DFT (PBEsol) predicts that PSc4Se3 [Pm-3m, cubic] (ε_biax = +2% in the (111) plane) has a volume of 20 Å³ per atom.
TM predicts that AuZr [P4/nmm, tetragonal] has a volume of 20 Å³ per atom.
PBEsol+D3 predicts that Cd3ZnTe3S [Pmm2] (+2% uniaxial strain along [001]) has a volume of 29 Å³ per atom.
MS-PBEl predicts that Ta5Re [P4/mmm] has a volume of 17 Å³ per atom.